compound & space group & system & functional & vacuum work function [eV] \\
\hline
praseodymium gold phosphide Pr$_2$AuP$_3$ & Pnma & (001) facet, terminated by PrP over Au & r2SCAN & 2.8 \\
tetragonal Sn$_{2}$PdMgSr & P4/nmm & (001) facet, outermost layer a half layer of Sr, subsurface Pd & r2SCAN & 2.6 \\
L12 Mn3Rh & Pm-3m & (100) surface, ending in MnRh over 2 Mn & r2SCAN & 4.3 \\
tetragonal Cu$_{6}$Sr$_{2}$P$_{5}$ & I4/mmm & (107) facet, outermost layer Cu, subsurface CuP & r2SCAN & 3.8 \\
tetragonal Ga$_{2}$CuNb & P4/mmm & (001) facet, outermost layer NbCu, subsurface 2 Ga & r2SCAN & 4.2 \\
Zr2TiZn3 & P4/mmm & (001) surface, ending in Zn over Ti & r2SCAN & 4.5 \\
monoclinic CoAgTe$_{4}$ & C2/m & (001) facet, outermost layer a half layer of Ag, subsurface Te & r²SCAN+rVV10 & 4.2 \\
orthorhombic Pd$_{4}$La$_{3}$Ge$_{4}$ & Immm & (100) facet, outermost layer Pd4La3Ge4, subsurface Pd4La3Ge4 & r2SCAN & 3.7 \\
Sc2RuAu & P4/mmm & (001) surface, ending in Sc over Ru & r2SCAN & 3.2 \\
monoclinic Pd$_{5}$As & C2/m & (001) facet, outermost layer a half layer of Pd, subsurface Pd & r2SCAN & 4.4 \\
Ca2Fe2Si2C & C2/m & (100) surface, ending in half a plane of Ca over C & r2SCAN & 2.7 \\
tetragonal Fe$_{3}$MnSi$_{8}$ & P4/mmm & (100) facet, outermost layer MnFe$_{3}$, subsurface 8 Si & r2SCAN & 4.2 \\